compound	symmetry	theory	remark	magnetic moment [μB/atom]
Ti3MoN5	P2_1, monoclinic	r2SCAN	-	0.00
Mg2Ga2Tc2O9	P-3c1	r2SCAN	-	0.00
ScPt2Al4	R-3m, rhombohedral	r2SCAN	-	0.00
NaEuNb2O6	Fm-3m, cubic	r2SCAN	the magnetic order is undecided	0.69